HSE06+D3(BJ) predicts that an O vacancy near the interface of amorphous Al2O3 on monolayer MoS2 (4.4 Å into the amorphous Al2O3 from interface 1, at a site bonded to 3 Al) (remark: one site in one model; one charge is only metastable; not converged with the cell's size; this method missed its lab check; includes rebonding) has a vertical level above valence band of monolayer MoS2 (charge 0 to +1) of 0.91 eV, a relaxation energy after the vertical transition (charge 0 to +1) of 1.51 eV and a mass-weighted displacement ΔQ between the charge states (+1/0) of 6.0 amu^½ Å.